First-principles data

- cubic Li-Sc-Au-Tl compound LiScAuTl in F4̄3m, #216: MS2 volume per atom 18 Å³ per atom
- orthorhombic SiGe₂S₆ in Fdd2, #43: GW (G₀W₀@PBEsol) calculated band gap 3.9 eV
- YNiP in P63/mmc: mBEEF volume per atom 17 Å³ per atom
- tetragonal Zr-Zn-In-Sn compound Zr₆Zn₄InSn in I4/mmm, #139: HSE06 hybrid DFT E_form -0.3 eV per atom
- monoclinic BaSrC₂O₆ in Pm, #6: WC hole effective mass m_h* harmonically averaged over directions 2.297 m_e
- monoclinic SnPb₃STe₂Se in Pm, #6: DFT-LDA (remark: doubtful: the gap is so narrow that the bands may be inverted) conduction-band effective mass 0.40 m_e
- tetragonal Nb-Ru-Pt compound NbRuPt₂ in P4/mmm, #123: HSE06 hybrid DFT E_form -0.7 eV per atom
- orthorhombic indium aluminum gallium phosphide (InAlGa₂P₄) in Amm2, #38: HSE06 hybrid DFT calculated smallest valence-to-conduction band gap at the same k-point 2.130 eV
- rhombohedral Sn₂Si₃C₄Ge in R3m, #160, external pressure of 4.5 GPa: GGA-PBEsol (remark: without LO-TO splitting) highest Γ-point phonon frequency 843 cm⁻¹
- YAsO3 in R3m: HSE06 hybrid DFT calculated band gap 5.6 eV
- rhombohedral PbGe₂Si₃N₈ in R3̄m, #166: DFT-LDA calculated band gap 0.7 eV
- trigonal scandium zinc germanide (Sc₃Zn₂Ge) in P3̄m1, #164: MS1 density of states within about 0.2 eV of the Fermi energy 0.557 states/eV per atom
- orthorhombic Y-Zn-Al compound Y₂ZnAl in Imm2, #44: PET-OMAD-S (machine-learned potential) (remark: without LO-TO splitting) highest Γ-point phonon frequency 250 cm⁻¹
- monoclinic In-Au-Bi compound In₂AuBi₃ in Cm, #8: r2SCAN meta-GGA (remark: without LO-TO splitting) highest Γ-point phonon frequency 126 cm⁻¹
- Cs2HgSiSe4 in I-42m: r2SCAN meta-GGA (remark: doubtful) conduction-band effective mass 0.40 m_e
- triclinic SnPbC₂Si₈ in P1, #1: SevenNet-l3i5 (machine-learned potential) volume per atom 19 Å³ per atom